Simulation summary

compound; theory; minimum segregation energy [eV]; volume change per solute atom [Å³]
gold in platinum at 650 K; DFT (r2SCAN); -0.383; 1.98